BaSrGe3 (No. 63), (100) surface, t_film = 9.7 Å by HISS (remark: doubtful: it includes the strain energy of another functional's geometry) => surface energy 0.8 J/m²
Hf4MoPd3 (No. 123) by PET-OMAD-S (machine-learned potential) => shear modulus (Hill average) 30.65 GPa, Young's modulus (Hill average) 86.05 GPa, elastic constant C11 173.3 GPa, elastic constant C12 135.1 GPa, elastic constant C13 141.8 GPa, elastic constant C33 156.7 GPa
copper molybdate-III, (100) surface, t_film = 13.9 Å by PET-OMat-S (machine-learned potential) (remark: not the ground state) => surface energy 1.9 J/m²
AgBGeO4 (I-4), (100) surface, 12.1 Å film by r2SCAN => calculated band gap 1.9 eV